rhombohedral In3AlN4 in R3m, No. 160
functional: PBE
a: 3.453 Å
c-axis lattice parameter: 34.13 Å
ρ: 6.044 g/cm³
average nearest-neighbor distance ⟨dNN⟩: 2.071 Å
minimum first-shell distance around Al: 1.875 Å
maximum first-shell Al–neighbour separation r_max: 2.062 Å

monoclinic Ti8Al4CN3 in P2/m, No. 10, +2% equibiaxial strain in (001)
functional: PBE
a: 5.326 Å
lattice constant b: 3.076 Å
c-axis lattice parameter: 13.49 Å
ρ: 4.093 g/cm³
average nearest-neighbor distance ⟨dNN⟩: 2.291 Å
minimum first-shell distance around N: 2.104 Å

cubic SrF2 in Fm-3m
functional: PBEsol
a: 5.758 Å
ρ: 4.371 g/cm³
average nearest-neighbor distance ⟨dNN⟩: 2.493 Å
minimum first-shell distance around F: 2.493 Å
maximum first-shell F–neighbour separation r_max: 2.493 Å
experiment: a = 5.78 Å, density 4.24 g/cm³ (fluorite)

orthorhombic LuCu6Al6 in Immm, No. 71
functional: PBE
a: 5.065 Å
lattice constant b: 8.567 Å
c-axis lattice parameter: 8.702 Å
ρ: 6.315 g/cm³
average nearest-neighbor distance ⟨dNN⟩: 2.593 Å